DFT results

La<sub>2</sub>Zr<sub>3</sub>Zn<sub>2</sub>, (11-20)-oriented film, thickness t ≈ 8 Å (ordered-cell indices) by r2SCAN => mean density of states in a window of roughly ±0.2 eV centred on E<sub>F</sub> 1.116 states/eV per atom
La<sub>3</sub>Bi<sub>2</sub>Te [P-3m1] by LDA => mean density of states in a window of roughly ±0.2 eV centred on E<sub>F</sub> 0.374 states/eV per atom
RhInBi [F-43m], (110) slab, d<sub>slab</sub> = 11.4 Å by r2SCAN (remark: doubtful) => mean density of states in a window of roughly ±0.2 eV centred on E<sub>F</sub> 0.476 states/eV per atom
HfCu2In [Fm-3m], (110) surface, 4.5 Å film by LDA => mean density of states in a window of roughly ±0.2 eV centred on E<sub>F</sub> 0.703 states/eV per atom
SrIn<sub>5</sub> [P6/mmm], (10-10) slab, d<sub>slab</sub> = 17.9 Å by r2SCAN => mean density of states in a window of roughly ±0.2 eV centred on E<sub>F</sub> 0.559 states/eV per atom
AgCuNiSn [R-3m], (10-10) surface, 5.0 Å film by HISS => mean density of states in a window of roughly ±0.2 eV centred on E<sub>F</sub> 0.411 states/eV per atom
Ca<sub>2</sub>Cu<sub>2</sub>Si [C2/c] by HISS => mean density of states in a window of roughly ±0.2 eV centred on E<sub>F</sub> 0.161 states/eV per atom
BaCaZn [C2/m], (110) slab, d<sub>slab</sub> = 8.5 Å by SCAN+rVV10 => mean density of states in a window of roughly ±0.2 eV centred on E<sub>F</sub> 0.930 states/eV per atom